DFT results

Compound; System; Functional; Remark; log10 of the ratio of the uptake rate on W(110) to that on Si3N4 at 150 °C
uncovered W(110) vs. NH2/NH-terminated amorphous Si3N4 (4.3 and 4.3 per nm² respectively); "initial uptake of Mo(CO)6 after the inhibitor benzotriazole (100 Pa; a full layer wherever it stays), precursor partial pressure 10 Pa"; transition-state theory on optB88-vdW//r2SCAN+rVV10 (no better than guessing on published processes); "r2SCAN+rVV10 missed its lab check on sticking probabilities; first steps on ideal surfaces, not a film's selectivity; one patch of a glass that a learned potential made; the slab has a lower form; this approach missed its lab check on selectivity; uptake on W(110) is rough"; 16.1